First-principles data

TASK on r2SCAN geometries gives InGaZnO4 (R3m) with Al on 11.1% of the In sites (1.4×10²¹ cm⁻³) (crystal with Ga and Zn in separate layers, periodic array of neutral dopants, at the undoped r2SCAN lattice, no spin-orbit coupling) (remark: not checked against measurements) a relative conduction band velocity at EF assuming one electron per dopant (doped over undoped, with the dopant-array band-folding correction) of 0.98, a retained spectral weight (unfolded conduction band, at the level for 1 electron/dopant) of 98 %, a fraction of conduction-band weight on aluminum at the level one electron per dopant would fill to of 0.5 % and a wavefunction weight of the undoped conduction band on the replaced atom, at the nominal Fermi level for one electron per impurity atom of 2.8 %.
TASK on r2SCAN geometries gives heavily germanium-doped 4H-SiC (P6_3mc) with 1.56% silicon-site substitution (7.6×10²⁰ cm⁻³) (periodic array of neutral dopants, site beside 4 C (hexagonal), at the undoped r2SCAN lattice, site symmetry 3m, no spin-orbit coupling) (remark: not checked against measurements; another form is close in energy, and other methods may prefer it) a relative conduction band velocity at EF assuming one electron per dopant (doped over undoped, with the dopant-array band-folding correction) of 1, a retained spectral weight (unfolded conduction band, at the level for 1 electron/dopant) of 99 %, a fraction of conduction-band weight on germanium at the level one electron per dopant would fill to of 1.2 % and a wavefunction weight of the undoped conduction band on the replaced atom, at the nominal Fermi level for one electron per impurity atom of 1.1 %.
LAK on r2SCAN geometries gives Se-doped ZnO (P63mc, 6.25% of O sites substituted, 2.6×10²¹ cm⁻³) (periodic array of neutral dopants, at the undoped r2SCAN lattice, no spin-orbit coupling) (remark: not checked against measurements) a relative conduction band velocity at EF assuming one electron per dopant (doped over undoped, with the dopant-array band-folding correction) of 1.02, a retained spectral weight (unfolded conduction band, at the level for 1 electron/dopant) of 89 %, a fraction of conduction-band weight on selenium at the level one electron per dopant would fill to of 2.9 % and a wavefunction weight of the undoped conduction band on the replaced atom, at the nominal Fermi level for one electron per impurity atom of 3.5 %.
LAK on r2SCAN geometries gives Se-doped GaN (P63mc, 1.39% of N sites substituted, 6.1×10²⁰ cm⁻³) (periodic array of neutral dopants, at the undoped r2SCAN lattice, no spin-orbit coupling) (remark: not checked against measurements) a Fermi velocity relative to that of the undoped band, corrected for supercell zone folding of 0.99, a fraction of spectral weight remaining in the unfolded band at the Fermi surface (FS) of 97 %, a Se-projected weight of the band at EF of 0.4 % and a pre-doping band weight on the replaced atom at EF of 0.9 %.